[r2SCAN+rVV10] InMe3 adsorbed on fluorinated anatase TiO2(001), with 4.7 terminal F per nm², molecular adsorption, coverage 0.78 nm⁻² (remark: the real surface's reconstruction is left out; a bond of the surface opens): sum of the net atomic Bader charges over the adsorbate = 0.37 e, adsorption-induced vacuum level shift = -1.44 eV
[LDA on r2SCAN+rVV10 geometries] a shorted capacitor of wurtzite ZnO (0001) between Re(0001) electrodes, 8 cation planes thick, hcp Re strained to fit the film, single domain (remark: not checked against measurements; an interface reacted; a band edge is near the Fermi level in r2SCAN+rVV10, so carriers may spill into the film): E_⊥ in the film (normal to the film plane, negative if opposing P) = 3.8 MV/cm
[HSE06 hybrid DFT] wurtzite BeO [P63mc], W migration by the interstitial mechanism, path: the lowest for long-range travel within one plane, charge +2 (remark: a rival form or path lies close; the supercell may bias an open shell's anisotropy; not checked against measurements): lowest principal component of the activation elastic dipole tensor, transition state minus the orientation average of the ground state (positive if the crystal expands) = -7.5 eV, middle eigenvalue of ΔP = P_saddle − ⟨P_ground state⟩, with ⟨ ⟩ the average over orientations (positive for lattice expansion) = 2.0 eV, largest principal value of the saddle-point elastic dipole tensor relative to the orientationally averaged ground-state dipole tensor (positive for lattice expansion) = 16.3 eV
[r2SCAN+rVV10] 6L WS₂ (AbA BcB AbA BcB CaC AbA), stacking sequence read from the bottom up, capital letters denote anions (remark: not checked against measurements): theoretical bandgap = 1.21 eV
[r2SCAN with HSE06 band edges + a polaron self-interaction correction] ferroelectric LiTaO₃ [R3c, #161], point defect Sc_Ta, growth conditions chosen to minimise the dopant's formation energy, chemical potentials of -8.01 eV (Sc) and -8.51 eV (Ta) referenced to the elements (remark: not checked against measurements): defect formation energy ΔH_D,q (q = -1, E_F = E_V) = 4.76 eV
[r2SCAN meta-GGA] IrAl₃ [P6₃/mmc, #194], brittle cleavage parallel to the (101̄0) crystallographic plane, Na₃As-type structure, cleaved through a shared atomic plane, Al-terminated on both sides (remark: not checked against measurements; this cut was chosen for its relaxed work, and a flat one may break fewer bonds): ideal work of separation W_sep to create two unrelaxed surfaces = 2.63 J/m^2, critical cleavage stress σ_c for rigid separation = 20.7 GPa, opening displacement at peak traction = 0.45 Å, unrelaxed work of separation per bond broken = 0.34 eV
[G0W0@r2SCAN + r2SCAN+rVV10 relaxation energies] cadmoselite (CdSe), point defect Nb_Cd (remark: spin-orbit coupling matters here, and is left out; less sure for a partly filled d or f shell; a charge may not be stable; an unsure finite-size correction; not converged with the cell's size; not checked against measurements): ε(3+/2+) − E_v = 0.52 eV
[r2SCAN on HSE06 geometries] HfSiO4 [I41/amd], Si on Hf's site next to Ti on Hf's site, charge -1, spin 1/2, about Cs symmetry, nucleus: Ti with 7 O at 1.97 to 2.21 Å, part of the defect and with the most spin: local spin population from Voronoi analysis = 0.918 electrons
[HSE06 hybrid DFT] corundum (Al₂O₃), Zn_Al-Mg_Al, charge +1, spin 3/2, about C1 symmetry, nucleus: O with 3 Al at 1.88 to 1.99 Å and 1 Zn at 2.07 Å, 4.72 Å from the atom with the most spin: isotropic part of the ¹⁷O hyperfine tensor = -10.6 MHz, axial component of the ¹⁷O hyperfine tensor, (A∥ − A_iso)/2 = -14.3 MHz, ¹⁷O NQCC = -4.65 MHz, EFG asymmetry parameter η = 0.69, local spin population from Voronoi analysis = 0.256 electrons, atomic s spin population ρ_s (PAW sphere) = 0.006 electrons
[PBEsol ΔSCF on r2SCAN+rVV10 geometries] clean (100) facet of the cubic polymorph of TaN (distorted structure), surface Ta atom (bonded to 5 N, and to Cl and Ta of the adsorbate; 0.5 Å below the adsorbate-free surface's top heavy atom; one of 2 alike) beside intact adsorbed TaCl5, coverage = 0.65/nm2 (remark: its lab check passed, but had no case like this; the thin slab distorts; the surface is metastable, as it has a lower form; the slab is probably too thin, so it may be 0.4 eV off; its calibration, in a metal, may not carry over): binding energy of the Ta 4f7/2 photoemission line (zero at the Fermi level, calibrated using one measured line) = 23.70 eV
[DFT-LDA] Sr-doped, O-deficient anatase TiO₂ (1 Sr_Ti + 1 V_O in 8 f.u.), minimum-energy configuration among those examined, symmetry P1, at zero applied stress, ideal anatase axes ordered a ≤ b (remark: the same calculation in r2SCAN+rVV10 missed its lab check; the anatase cell is probably only metastable; the anatase cell may be better seen as another phase, as it has trigonal-prismatic sites; the anatase cell is partly reconstructed): proportion of the ionic dielectric response along b arising from the soft phonon = 0.14
[HSE06 on r2SCAN geometries] amorphous In-Zn oxide (In:Zn = 2:1), O atom (bonded to 3 In; 2.91 Å from the defect) at an O vacancy with one H 3.1 Å away (charge -1; as H on metal; the missing O was bonded to 3 In; the metals nearest to the vacant site are In at 1.5 Å, In at 2.1 Å, In at 2.4 Å, Zn at 2.4 Å and In at 3.6 Å) (remark: such values missed their lab check; a learned potential made the glass; it may ionize in a larger cell; metals trap two of the electrons, and in HSE06 such forms are almost never as stable as charge +1; includes a lasting rearrangement of the glass): C_Q (e²qQ/h) of ¹⁷O = 5.70 MHz
[LDA on r2SCAN+rVV10 geometries] substrate-free cubic CeO₂ film (Fm-3m fluorite phase, (111) orientation, 6 cation layers), unpassivated slab, 1×2 in-plane supercell, 2 Y in place of Ce and 1 missing O per 102 Å², dopants in the second cation plane (remark: not checked against measurements): solution energy (taking up bixbyite Y2O3 and giving off fluorite CeO2) = 0.266 eV per Y, ΔE_vac(doped) − ΔE_vac(undoped) with ΔE_vac taken as dopant-side face minus far face = -0.37 eV
[LC-ωPBE-D3(BJ)/SMD//B3LYP-D4] aqueous-phase scission of the zirconium–oxygen bond in Zr(OH)₃-OZr(OH)₃ (a molecular model for ZrO₂) by the H₂PO₄⁻ ion, explicit solvation by 3 further H2O, 1 mol dm⁻³ etchant, mechanism in which the metal first coordinates the new ligand (remark: this method missed its lab check; includes the metal's uptake of water; the metal may hold too few waters; forms with a further bridge, which can be much lower, were left out): ΔG_RC relative to isolated reactants (T = 25 °C) = -76.2 kJ/mol, Gibbs free energy difference ΔG at 25 °C of transition state 1 (Zr-O formation accompanied by H transfer) with respect to the sum of the isolated reactants = -71.5 kJ/mol, Gibbs free energy of the second intermediate (bond intact, new non-water ligand on the metal) relative to the separated reactants at 25 °C = -88.4 kJ/mol, relative Gibbs energy of TS3 (Zr-O scission, 25 °C, separated reactants = 0) = -70.5 kJ/mol, product-complex free energy at 25 °C, referenced to the free reactants = -101.9 kJ/mol
[r2SCAN meta-GGA] zinc-blende GaAs [F4̄3m, #216], Si_As-O_As, charge 0, Cs symmetry, local vibrational mode: the highest of 6: ²⁸Si→³⁰Si isotope shift of the harmonic frequency for the defect's Si atom = -10.9 cm-1
[r2SCAN+rVV10] H-covered Si(111), band of the Ge-H stretch of GeH bonded to three Si (2 modes per cell) at the reacting site before the step H* + H* → H2(g) (at two neighbouring top atoms (Ge-H and Ge-H)), 1.2 nm² cell: ω_harm (intensity-weighted mean) = 2059 cm-1, anharmonic vibrational frequency in the Morse approximation = 1978 cm-1, harmonic wavenumber after deuteration (H → D) = 1466 cm-1
[r2SCAN on HSE06 geometries] beta-Ga₂O₃ [C2/m, #12], point defect Sr_Ga, charge +2, spin 3/2, on the Ga site with 6 O at a mean 2.00 Å, about Cs symmetry, nucleus: O with 3 Ga at 1.92 to 2.07 Å, 5.18 Å from the atom with the most spin (remark: a lower, rearranged state exists; a state with opposed spins is lower; the ground state is unsure): ¹⁷O NQCC = -2.70 MHz, local spin population from Voronoi analysis = 0.415 electrons
[r2SCAN with HSE06 band edges] MgZnO₂ [Pmc2₁, #26], point defect Re_Mg, atomically ordered alloy, growth limit most favourable to defect formation, rhenium and magnesium chemical potentials of 0 and -3.48 eV, respectively, measured from the elements (remark: the host itself is unstable; the chemical potentials are unsure; an unsure finite-size correction; not checked against measurements): defect formation energy ΔH_D,q (q = +4, E_F = E_V) = -4.86 eV, defect formation energy ΔH_D,q (q = +3, E_F = E_V) = -4.19 eV, defect formation enthalpy with the Fermi energy at midgap = 1.61 eV
[r2SCAN+rVV10] C-doped m-ZrO₂ (P21/c), 1.56% of anion sites substituted, with 1.56% compensating O vacancies, Zr₃₂CO₆₂ supercell, cell shape and volume relaxed to zero stress: tr(ε^S)/3 (static, relative) = 19.7, lowest principal static dielectric constant at constant strain = 16.7, intermediate principal value of the clamped static dielectric tensor = 20.7, highest principal component of the static clamped-strain permittivity = 21.7
[r2SCAN+rVV10] bare AlN(10-10), etch step *AlCl + Cl2(g) → *AlCl-Cl + Cl (on 1 Al), where Cl is shared with Al (Cl2 splitting its Cl-Cl bond; once the site has reacted with 1 Cl2), 0.93 nm² cell (remark: not checked against measurements; a higher saddle may lie on the way; a lower path may exist; a spin crossing wasn't calculated; the saddle covers only a later part of the step): activation energy relative to the start of the reaction path = 0.07 eV, E_TS (relative to separated reactants) = -3.18 eV
[DD-PBE0 on HSE06 geometries] monoclinic HfO₂, Fᵢ-S_O, charge 0, spin 1/2, on the O site with 3 Hf at a mean 2.08 Å, about C1 symmetry, nucleus: F with 3 Hf at 2.24 to 2.52 Å, 4 O at 2.38 to 2.55 Å and 1 S at 2.54 Å, part of the defect, 2.54 Å from the atom with the most spin (remark: this charge is never the stable one): ¹⁹F isotropic hfc constant = 25.3 MHz, ¹⁹F dipolar hyperfine coupling T (A∥ = A_iso + 2T) = 24.2 MHz, local spin population from Voronoi analysis = 0.017 electrons
[LAK on r2SCAN geometries] amorphous oxide with a metal composition of In:Ga:Zn = 2:3:1, O atom (bonded to 1 In and 3 Ga; to 1 In and 2 Ga without the defect; 3.58 Å from the defect) at an O vacancy holding one H (charge -1; as H on metal; the missing O was bonded to 1 In and 2 Ga; nearest metals In at 1.8 Å, Ga at 1.8 Å, Ga at 2.4 Å, Zn at 2.8 Å and In at 2.9 Å) (remark: such values missed their lab check; a learned potential made the glass; metals trap two of the electrons, and in HSE06 such forms are almost never as stable as charge +1): C_Q (e²qQ/h) of ¹⁷O = -2.56 MHz
[r2SCAN+rVV10//rev-vdW-DF2] dissociation of AlH(CH₃)₂* into AlH(CH₃)* and CH₃* on the Al/Sc-terminated Al₃Sc(111) surface precovered with 10.3 Sc atoms per nm², surface cell area 1.16 nm² (remark: the same calculation in rev-vdW-DF2 missed its lab check on clean surfaces' barriers; the program warned about an electronic state; the clean surface's value is doubtful; further bonds break past the saddle): ΔE_a,app (covered − clean), with gas-phase reference states = -1.35 eV
[r2SCAN+rVV10 on rescaled rev-vdW-DF2 geometries] Ni substituting for one Si atom at a depth of 1.9 Å in Co/Si-terminated CoSi₂(110), optimized geometry has Ni off its nominal site (remark: the same calculation in rev-vdW-DF2 missed its lab check on pure metals): substitution energy relative to bulk Si and ferromagnetic bulk Ni = 0.91 eV, energy change on moving the impurity to this site from an equivalent site 3.8 Å below the surface = -0.30 eV
[dielectric-dependent range-separated hybrid r2SCAN] Ta_Mo in free-standing monolayer 2H-MoS₂ under 2% biaxial compressive strain (remark: such values missed their lab check): ε(0/-) − E_v = 0.93 eV, E_c − ε(0/-) = 2.09 eV, (0/-1) charge transition level relative to the vacuum level = -5.65 eV
[rev-vdW-DF2] a bilayer of ZrSSe (Se-Zr-S from the bottom) on SnS2 in AbC AcB stacking, sites lettered from the bottom, anions in capitals, strained to a common lattice (remark: not checked against measurements): ΔV (top vacuum − bottom vacuum) = 141.7 mV, rigid-layer shear mode frequency = 15.6 cm-1, interlayer breathing mode of rigid layers = 33.8 cm-1
[r2SCAN on r2SCAN+rVV10 geometries] Ru(0001) with one hcp-bound O atom per four top-layer Ru atoms (2×2 periodicity), C atom (bonded to 3 C and Hf; one of 2 alike) of intact adsorbed Hf(MeCp)2Me(OMe), coverage = 0.57/nm2 (remark: at best metastable, as a reacted form is lower): C Bader charge (ground state) = -0.14 e, Bader atomic charge q(C) in the core-hole final state, hole charge counted = -1.25 e, Bader electrons gained by the adsorbate upon core-hole creation (overestimates the charge transfer) = 0.49
[ωB97M-V//r2SCAN+rVV10 with a CCSD(T) cluster correction] α-cristobalite SiO₂(101) with an F coverage of 4.9 nm⁻², ligand transfer F* + SiBr(CH3)3 → Br* + SiF(CH3)3, which hands Br to a top Si atom (originally bonded to 3 O and 1 F), 1.63 nm² surface cell (remark: r2SCAN+rVV10 missed its lab check on barriers): reaction barrier with respect to the adsorbed reactant = 2.07 eV, E_TS relative to the separated reactants = 1.62 eV, activation energy of the reverse reaction, measured from the adsorbed products = 1.76 eV, max_(i<j) (E_j − E_i) along the reaction path, including desorption = 2.07 eV
[HSE06 ΔSCF on r2SCAN geometries] diamond-cubic Ge, In_Ge-Bi_Ge, at the measured lattice, charge 0, atom: Ge with 3 Ge at 2.42 to 2.43 Å and 1 In at 2.53 Å, 2.5 Å from the defect (remark: such values missed their lab check; one k-point can split like atoms by about 0.3 eV): Ge 2p core-level shift (CLS) referenced to the ideal bulk crystal = -0.38 eV
[LAK on r2SCAN geometries] amorphous indium-gallium oxide (1:2 In:Ga), O atom (bonded to 3 Ga; 1.62 Å from the defect) at an O vacancy holding two H (charge +2; as one H on metal and a hydroxyl; the missing O was bonded to 2 In and 1 Ga; nearest metals Ga at 1.9 Å, In at 2.3 Å, In at 2.4 Å, In at 3.4 Å and Ga at 3.5 Å) (remark: such values missed their lab check; a learned potential made the glass; includes a lasting rearrangement of the glass): C_Q (e²qQ/h) of ¹⁷O = 3.37 MHz
[HSE06 hybrid DFT] 3C-SiC, point defect Au_Si, 3C polytype, charge +2, spin 1/2, about C3v symmetry, nucleus: Au with 4 C at 2.09 to 2.10 Å, part of the defect, 2.1 Å from the atom with the most spin: local spin population from Voronoi analysis = 0.173 electrons, atomic s spin population ρ_s (PAW sphere) = -0.007 electrons, p contribution to the site's PAW-sphere spin magnetisation = 0.094 electrons, d-orbital spin population in the atom's PAW sphere = 0.083 electrons
[ωB97M-V//r2SCAN+rVV10] CrF₃ (bulk) [R-3c], etch reaction CrF3(s) + 2 HCl(g) → CrFCl2(g) + 2 HF(g) (remark: only r2SCAN+rVV10 has a lab check's verdict): ΔE_overall per atom removed = 3.50 eV